With optB88-vdW//rev-vdW-DF2, we obtain for decomposition of adsorbed RuCl2(CO)2 to adsorbed RuCl2(CO) and adsorbed CO on Ru(0001) with 5.9 preadsorbed N atoms per nm² (periodic surface cell of 1.02 square nanometres) (remark: the same calculation in rev-vdW-DF2 missed its lab check on clean surfaces' barriers; the layer rearranges into a higher form than its reference, and a lower one may exist; the barrier may be too high, as the path starts above the reactants' lowest state; the saddle has no imaginary mode on a rigid slab) a reverse activation barrier from the separately adsorbed products of 1.33 eV.
With RPBE//rev-vdW-DF2, we obtain for the splitting of an adsorbed H2 molecule into 2 H adatoms on O-precovered Rh(111), O coverage 11.9 nm⁻² (periodic surface cell of 1.01 square nanometres) a reverse activation barrier from the separately adsorbed products of 0.41 eV, an energy of the transition state relative to the gas-phase reactant of 0.33 eV and an energy of the transition state less that on the clean surface, both relative to the gas of 0.52 eV.
Calculations on the reaction Mo((CH3)3CN)2Cl2* → Mo(CH3C(CH2)(CH3)N)((CH3)3CN)Cl2* + H* on Mo(110) precovered with 6.8 N per nm² (periodic surface cell of 1.75 square nanometres) with RPBE//rev-vdW-DF2 (remark: the surface itself rearranges; the layer rearranges into a higher form than its reference, and a lower one may exist) yield a reverse activation barrier from the separately adsorbed products of 1.15 eV and an energy of the transition state relative to the gas-phase reactant of 1.34 eV.
With optB88-vdW//rev-vdW-DF2, we obtain for the fragmentation of adsorbed SiH2Cl2 into adsorbed SiHCl2 and one hydrogen adatom on the Si-terminated (111) face of C54 TiSi2 precovered with bromine at an areal density of 8.8 atoms/nm² (periodic surface cell of 1.36 square nanometres) (remark: the same calculation in rev-vdW-DF2 missed its lab check on clean surfaces' barriers; the surface itself rearranges; the layer rearranges into a higher form than its reference, and a lower one may exist; an adsorbed state may be short-lived; the layer has a lower arrangement that the search missed; counts from the reactant's rearranged layer; the top may be too high, as its layer is in a higher form than the reactant's; the search may have missed a lower arrangement of the layer; may include a further rebuilding of the surface; the layer is metastable) a reverse activation barrier from the separately adsorbed products of 1.59 eV.
Calculations on the dissociation of adsorbed SiH2Cl2 into adsorbed SiHCl2 and H on Co/Si-terminated CoSi(100) with 8.5 preadsorbed Cl atoms per nm² (periodic surface cell of 1.17 square nanometres) with optB88-vdW//rev-vdW-DF2 (remark: the same calculation in rev-vdW-DF2 missed its lab check on clean surfaces' barriers; the surface itself rearranges; the layer rearranges into a higher form than its reference, and a lower one may exist; the products may have a lower form, or attract; getting through the layer probably has a higher barrier; the top lies below the separated reactants or products) yield a reverse activation barrier from the separately adsorbed products of -0.22 eV.
With RPBE//rev-vdW-DF2, we obtain for the reaction CuCl* → Cu* + Cl* on Al-terminated θ-CuAl2(001) precovered with 6.8 CH3 per nm² (periodic surface cell of 1.46 square nanometres) (remark: the surface itself rearranges; the layer rearranges into a higher form than its reference, and a lower one may exist; an adsorbed atom has sunk below the surface; the saddle has no imaginary mode on a rigid slab) a reverse activation barrier from the separately adsorbed products of 0.89 eV.
Calculations on the reaction IrF* → Ir* + F* on Ir(111) precovered with 16.5 Si per nm² (1.03 nm² cell) with RPBE//rev-vdW-DF2 (remark: the surface itself rearranges; the layer has a lower arrangement that the search missed; the barrier may be far too high, as the path may not begin at the reactant's lowest pose; counts from the reactant's rearranged layer; the top may be too high, as its layer is in a higher form than the reactant's; the layer is metastable) yield a reverse activation barrier from the separately adsorbed products of 1.87 eV.
Calculations on the reaction AlH(CH3)2* → AlH(CH3)* + CH3* on Al/Ni-terminated NiAl(110) precovered with 8.5 CO per nm² (periodic surface cell of 0.94 square nanometres) with rev-vdW-DF2 (remark: this method missed its lab check on clean surfaces' barriers; the layer rearranges into a higher form than its reference, and a lower one may exist) yield a reverse activation barrier from the separately adsorbed products of 0.27 eV.
With rev-vdW-DF2, we obtain for HN(CH3)2(ads) → N(CH3)2(ads) + H(ads) on tetragonal MoSi2(112) (Si termination, Si precoverage 14.5 nm⁻²) (periodic surface cell of 1.24 square nanometres) (remark: this method missed its lab check on clean surfaces' barriers; the layer is metastable) a reverse activation barrier from the separately adsorbed products of 1.30 eV, an energy of the transition state relative to the gas-phase reactant of -0.62 eV and an energy of the transition state less that on the clean surface, both relative to the gas of -0.19 eV.